rhombohedral KSiF₆ in #166 / HSE06 / theoretical least direct gap 0.42 eV
monoclinic Pd-Pt-Au compound Pd₂Pt₄Au in #12 / r2SCAN / states at Fermi level with spin-orbit coupling 1.37 per eV per atom
hexagonal La-Mg-Ag compound LaMg₃Ag₂ in #191 / r2SCAN / interband ε2 (0.5 eV) 111 / interband ε2 (0.75 eV) 66 / interband ε2 (1 eV) 42 / interband ε2 (1.25 eV) 30 / interband ε2 (1.5 eV) 21 / interband ε2 (2 eV) 12
trigonal KInSnCl₆ (potassium indium tin chloride) in #149 / r2SCAN+rVV10 / energy above hull 38 meV/atom / cohesive energy 3.21 eV/atom / density 2.94 g/cm³ / formation energy with spin-orbit coupling -1.545 eV/atom
PuGe3 in Pm-3m / r2SCAN / electrons per atom (filled shells, Ge 4p) 2.3 / band centre from the Fermi level (filled shells, Ge 4p) -3.13 eV
orthorhombic MgNpO₄ (magnesium neptunium oxide) in #65 / r2SCAN+U / mean Bader basin volume (Mg) 4.9 Å³ / mean Bader basin volume (Np) 14.1 Å³ / mean Bader basin volume (O) 13.8 Å³
monoclinic Ni-Cu compound NiCu₃ in #10 / r2SCAN / mean Bader charge (Ni) -0.07 e / mean Bader charge (Cu) 0.02 e
SrGa2Bi2 in P2/m / r2SCAN+rVV10 / states at the Fermi level per eV per atom of its element (Sr 4d) 0.005 / states at the Fermi level per eV per atom of its element (Ga 4s) 0.002 / states at the Fermi level per eV per atom of its element (Ga 4p) 0.003 / states at the Fermi level per eV per atom of its element (Bi 6s) 0.001 / states at the Fermi level per eV per atom of its element (Bi 6p) 0.013
gamma-CaCl₂·4H₂O / HSE06 / theoretical least direct gap 7.00 eV / theoretical band gap with spin-orbit coupling 6.94 eV
ScPtZn2 in Fm-3m / r2SCAN / interband ε2 (3 eV) 9.3 / interband ε2 (5 eV) 14
orthorhombic Co₂FeCl₆ (cobalt iron chloride) in #72 / r2SCAN+U+rVV10 / Neel temperature 53 K / mean field temperature 87 K / Curie Weiss temperature -89 K / magnon bandwidth 15 meV / fastest magnon speed 4.8 km/s / slowest magnon speed 3.5 km/s
monoclinic SnVI₄ (tin vanadium iodide) in #12 / r2SCAN+U+rVV10 shifted to the HSE06 gap / refractive index at 589 nm (nearly perpendicular to the bc plane) 2.50 / refractive index at 589 nm (along b) 2.65 / refractive index at 589 nm (at 10° from c) 2.72
triclinic Mn₃SnP₆O₂₄ in #1 / r2SCAN+U / elastic constant (C44) 67.5 GPa / elastic constant (C55) 68.5 GPa / elastic constant (C66) 56.0 GPa / elastic constant (C14) 6.6 GPa / elastic constant (C15) -0.6 GPa / elastic constant (C16) 2.4 GPa
orthorhombic Ru-Pt compound Ru₅Pt in #38 / r2SCAN / width of hyperbolic range 0.00 eV / mean interband ε2 from 800 to 2500 nm 86
orthorhombic Au-Sn-Bi compound Au₄Sn₅Bi in #71 / r2SCAN / nearest neighbours (Au–Sn) 2.74 Å / nearest neighbours (Au–Bi) 2.93 Å
orthorhombic La-Cu-Zn compound La₄Cu₃Zn in #25 / r2SCAN / unscreened plasma energy of free electrons 3.23 eV / least unscreened plasma energy over polarisations 2.90 eV / lowest plasmon 6.64 eV / plasmonic quality −ε1/ε2 at 633 nm 0.51 / sunlight absorbed by an opaque piece 37 % / daylight through a 10 nm film 28 %
trigonal zirconium molybdate in #164 / r2SCAN+rVV10 shifted to the HSE06 gap / refractive index at long wavelengths 2.05 / electronic permittivity 4.18 / refractive index at 589 nm 2.10 / birefringence at long wavelengths 0.033 / birefringence at 589 nm 0.035 / Abbe number 25
monoclinic La-Mg-Co compound La₈MgCo₂ in #12 / r2SCAN / formation energy 0.0 eV per atom
monoclinic C₃HClS₃ in #14 / r2SCAN+rVV10 / electrons per atom (filled shells, C 2p) 3.0 / electrons per atom (filled shells, H 1s) 0.6 / band centre from the valence band top (filled shells, H 1s) -7.24 eV / electrons per atom (filled shells, S 3p) 4.0 / band centre from the valence band top (filled shells, S 3p) -3.32 eV / electrons per atom (filled shells, Cl 3p) 5.0
tetragonal Zr-Zn-Al compound Zr₅ZnAl₄ in #123 / r2SCAN / states at the Fermi level per eV per atom of its element (Zr 4d) 1.16 / states at the Fermi level per eV per atom of its element (Zn 3d) 0.023 / states at the Fermi level per eV per atom of its element (Al 3p) 0.26
Tl4PbPu3O12 in Im-3m / r2SCAN+U / sizes of spin moments (with spin-orbit coupling, Pu) 1.79 μB
monoclinic YICl in #12 / r2SCAN+rVV10 / field gradient Vzz (Cl) -2.44 ×10²¹ V/m² / field gradient's asymmetry (Cl) 0.37 / quadrupole coupling size (Cl) 4.81 MHz / highest NQR line (Cl) 2.46 MHz
triclinic Ag₆AuSb (silver gold antimonide) in #2 / r2SCAN / reflectance (450 nm) 64 % / reflectance (550 nm) 66 % / reflectance (633 nm) 71 % / reflectance (650 nm) 72 %
Ba3Sr3Ag2Au in P-62m / r2SCAN / formation energy -0.3 eV per atom